Simulation summary

| Crystal | System | Theory | Remark | Result |
|---|---|---|---|---|
| amorphous In-Ga-O with In:Ga = 1:1 | O atom (bonded to 1 In and 2 Ga at 1.86 to 2.15 Å), non-defective cell, melt-quench realization 4 | HSE06 on r2SCAN geometries | such values missed their lab check; a learned potential made the glass | quadrupole coupling C_Q of ¹⁷O 4.39 MHz |
| amorphous InGaZnO4 of low density (5.24 g/cm³) | O atom (bonded to 3 In; 4.00 Å from the defect) at interstitial H (charge +1; as a hydroxyl; nearest metals Ga at 2.5 Å, Zn at 2.5 Å, Zn at 2.9 Å, In at 3.1 Å and In at 3.4 Å) | LAK on r2SCAN geometries | such values missed their lab check; a learned potential made the glass; the sign means little, as η is near 1 | quadrupole coupling C_Q of ¹⁷O -4.48 MHz |
| a-InGaZnO (In:Ga:Zn = 2:3:1) | O atom (bonded to 1 In, 2 Ga and 1 Zn at 1.87 to 2.09 Å), non-defective cell, melt-quench realization 2 | LAK on r2SCAN geometries | such values missed their lab check; a learned potential made the glass | quadrupole coupling C_Q of ¹⁷O 1.92 MHz |
| a-InGaZnO (In:Ga:Zn = 1:3:2) | O atom (bonded to 1 In, 2 Ga and 1 Zn; 3.54 Å from the defect) at interstitial H (charge -1; as a hydroxyl; nearest metals Ga at 2.4 Å, Ga at 2.4 Å, In at 2.6 Å, In at 2.6 Å and Ga at 3.0 Å) | r²SCAN | such values missed their lab check; a learned potential made the glass; it may ionize in a larger cell; metals trap two of the electrons, and in HSE06 such forms are almost never as stable as charge +1; the sign means little, as η is near 1 | quadrupole coupling C_Q of ¹⁷O 3.17 MHz; field-gradient asymmetry η 0.91 |
| amorphous In-Ga-Zn oxide (In:Ga:Zn = 4:1:1) | O atom (bonded to 3 In; 2.76 Å from the defect) at an O vacancy holding one H (charge -1; as H on metal; the missing O was bonded to 3 In and 1 Ga; nearest metals In at 2.2 Å, In at 2.2 Å, Ga at 2.6 Å, In at 2.9 Å and In at 3.0 Å) | r²SCAN | such values missed their lab check; a learned potential made the glass; metals trap two of the electrons, and in HSE06 such forms are almost never as stable as charge +1; includes a lasting rearrangement of the glass | quadrupole coupling C_Q of ¹⁷O 3.85 MHz; field-gradient asymmetry η 0.66 |
| amorphous In-Zn-O with In:Zn = 1:3 | O atom (bonded to 2 In and 2 Zn; 3.19 Å from the defect) at interstitial H (charge -1; as a hydroxyl; nearest metals In at 2.4 Å, Zn at 2.5 Å, Zn at 2.6 Å, Zn at 2.8 Å and Zn at 2.9 Å) | LAK on r2SCAN geometries | such values missed their lab check; a learned potential made the glass; it may ionize in a larger cell; metals trap two of the electrons, and in HSE06 such forms are almost never as stable as charge +1; includes a lasting rearrangement of the glass | quadrupole coupling C_Q of ¹⁷O 1.73 MHz |
| a-InGaZnO (In:Ga:Zn = 2:1:1) | O atom (bonded to 2 In and 1 Zn; to 3 In and 1 Zn without the defect; 2.78 Å from the defect) at an O vacancy holding one H (charge -1; as H on metal; the missing O was bonded to 3 In and 1 Zn; nearest metals Ga at 1.6 Å, In at 1.7 Å, In at 2.4 Å, Zn at 3.0 Å and In at 3.6 Å) | HSE06 on r2SCAN geometries | such values missed their lab check; a learned potential made the glass; metals trap two of the electrons, and in HSE06 such forms are almost never as stable as charge +1 | quadrupole coupling C_Q of ¹⁷O 4.94 MHz |
| amorphous In-Ga-Zn oxide (In:Ga:Zn = 5:1:6) | O atom (bonded to 2 In, 1 Ga and 1 Zn; 2.97 Å from the defect) at an O vacancy holding two H (charge +2; as one H on metal and a hydroxyl; the missing O was bonded to 1 In and 3 Zn; nearest metals Zn at 1.8 Å, In at 2.0 Å, Zn at 2.4 Å, Zn at 2.4 Å and In at 3.6 Å) | r²SCAN | such values missed their lab check; a learned potential made the glass; includes a lasting rearrangement of the glass | quadrupole coupling C_Q of ¹⁷O -1.75 MHz; field-gradient asymmetry η 0.89 |
| a-InGaZnO (In:Ga:Zn = 2:2:1) | O atom (bonded to 1 In and 2 Zn at 1.89 to 2.12 Å), non-defective cell, melt-quench realization 2 | r2SCAN with semicore states | such values missed their lab check; a learned potential made the glass | quadrupole coupling C_Q of ¹⁷O 4.64 MHz |
| amorphous In-Ga-O with In:Ga = 1:2 | O atom (neighbours Ga at 1.89 Å (which has 5 O), Ga at 2.07 Å (5 O), In at 2.09 Å (5 O), In at 2.22 Å (6 O); 3.97 Å from the defect) at an O vacancy (charge +2; the missing O was bonded to 2 In and 1 Ga; nearest metals Ga at 2.1 Å, In at 2.4 Å, In at 2.7 Å, Ga at 3.0 Å and Ga at 3.4 Å) | HSE06 on r2SCAN geometries | such values missed their lab check; a learned potential made the glass | quadrupole coupling C_Q of ¹⁷O 2.06 MHz; field-gradient asymmetry η 0.53 |
| amorphous In-Ga-Zn oxide (In:Ga:Zn = 3:1:1) | O atom (bonded to 2 In and 1 Ga; 3.05 Å from the defect) at an O vacancy holding one H (charge +1; as H on metal; the missing O was bonded to 2 In and 1 Zn; nearest metals In at 1.9 Å, In at 2.2 Å, Zn at 3.0 Å, Ga at 3.2 Å and In at 3.7 Å) | LAK on r2SCAN geometries | such values missed their lab check; a learned potential made the glass; includes a lasting rearrangement of the glass | quadrupole coupling C_Q of ¹⁷O 3.67 MHz |
| amorphous In-Ga-Zn oxide (In:Ga:Zn = 2:1:2) | O atom (bonded to 4 In; 2.57 Å from the defect) at interstitial H (charge -1; as H on metal; nearest metals Ga at 1.7 Å, In at 1.9 Å, In at 3.0 Å, Ga at 3.0 Å and In at 3.2 Å) | r²SCAN | such values missed their lab check; a learned potential made the glass; usually not the lowest form at this charge | quadrupole coupling C_Q of ¹⁷O -1.90 MHz; field-gradient asymmetry η 0.50 |